Compound	Theory	q(Ta) (Hirshfeld, reactant 1) [e]	Bond length r(Si–Si) for the reacting bond of reactant 2 [Å]	Mayer bond order for the Si-Si bond of the second reactant that undergoes reaction	Hirshfeld partial charge on Si at the reaction site of the second reactant [e]
gas-phase oxidative addition TaHCp2 + Si2H6 → TaH(SiH3)2Cp2	ωB97X-D3(BJ)	0.24	2.33	0.95	0.2